First-principles data

mBEEF run on L12 Au3Cu, (110)-plane biaxial strain: -2% (remark: doubtful: the k-mesh, or the interpolation on it, may be too coarse) finished: density of electronic states g(E) within roughly 0.2 eV on either side of the Fermi level = 0.268 states/eV per atom, average Fermi velocity = 8.848 10⁵ m/s
GGA-PBEsol run on ordered NbW0.5Mo0.5 (space group #225) finished: density of electronic states g(E) within roughly 0.2 eV on either side of the Fermi level = 0.574 states/eV per atom, average Fermi velocity = 8.308 10⁵ m/s, arithmetic mean of the Voigt and Reuss shear moduli = 89.74 GPa, E_VRH = 239.6 GPa, elastic stiffness coefficient c11 = 405.8 GPa, elastic stiffness coefficient c12 = 160.2 GPa